Q: What does DFT (PBEsol) give for nitrogen atoms inserted at random interstitial positions in MoSi₂ (molybdenum disilicide) (space group I4/mmm) (12.2 defects per 100 lattice sites) (remark: not fully relaxed)?
A: The mass per unit volume is 6.05 g/cc and the relative volume difference from the pristine crystal with the same number of sites (uncertain by 0.5 percentage points or more) is 8.5 %.

Q: What does r2SCAN meta-GGA give for a free-standing [100] nanowire (d = 1.32 nm) of Ta (tantalum) (space group Im3̄m) (25 atoms per period) (remark: magnetic here, unlike the bulk, perhaps spuriously)?
A: The average relaxation-induced bond strain with respect to the ideal as-cut geometry is -1.9 % and the maximum internuclear distance across the wire is 12.5 Å.

Q: What does rev-vdW-DF2 give for the reaction CF3C(O)2CHC(CF3)O* → hfac* + O* on Ir(111) (hfac: hexafluoroacetylacetonate) (remark: not checked against measurements)?
A: The reaction energy relative to isolated adsorbed species, without coadsorbate interactions is -0.19 eV.

Task: estimate the r2SCAN on r2SCAN+rVV10 geometries result for a C atom (in C3H6O2; bonded to 2 H and 2 C) of reacted EtCOOH (inserted into a surface Si-Si bond) on H/Si(100)-(2×1) (1 ML, one H per dimer atom) (at a coverage of 0.85/nm²) (remark: other products may be lower).
Answer: atoms-in-molecules (AIM) charge on C in the ground state 0.08 e, Bader charge on core-ionised C, counting the hole's positive charge -1.08 e and screening electrons gained by the adsorbate with the core hole (Bader count, which overstates charge transfer) 0.21